tetragonal AgInSe2 by HISS -> calculated smallest direct gap 1.423 eV; vs measured: band gap = 1.24 eV (chalcopyrite, direct)
Cu3InC [Pm-3m] by DFT (PBEsol) -> energy of formation 0.4 eV/atom
BeZnCdTe3 [Cc] by r2SCAN meta-GGA -> mean electron mass 0.14 m_e
ordered W0.5Mo0.5Rh [P4/mmm] by HSE06 hybrid DFT -> density of states within about 0.2 eV of the Fermi level 0.394 states/eV per atom, mean Fermi velocity 8.584 10⁵ m/s, shear modulus (Hill average) 175.0 GPa, Young's modulus (Hill average) 443.6 GPa, elastic constant C11 662.7 GPa, elastic constant C12 93.77 GPa
hcp Cd [P63/mmc], at 1.5 GPa by HSE06 hybrid DFT -> density of states within about 0.2 eV of the Fermi level 0.185 states/eV per atom, mean Fermi velocity 16.37 10⁵ m/s
Ti2CSb [R-3m] by PET-OMat-S (machine-learned potential) -> energy of formation -0.7 eV/atom
MgIn2SnS4 [I-42m] by AK13 -> calculated band gap 1.0 eV
BaMgPt2Si [I-4m2] by r2SCAN meta-GGA -> phonon-limited resistivity at 300 K 38 μΩ cm